{"formula": "phosphorus at a Σ3 (112)[1-10] symmetrical tilt grain boundary in face-centered cubic copper", "case": "substituting for Cu, 1.6 solute atoms per nm²", "xc": "r2SCAN + Landauer transport", "remark": "this method missed its lab check on pure metals' clean boundaries; may not be converged", "increase in resistance-area product over the clean boundary [fΩ m²]": 0.167, "area-normalized resistance [fΩ m²]": 0.272, "1 − T̄ (T̄ = mean electron transmission probability) [%]": 23.5, "conductance per area from the Landauer formula [×10¹⁵ S/m²]": 0.8629}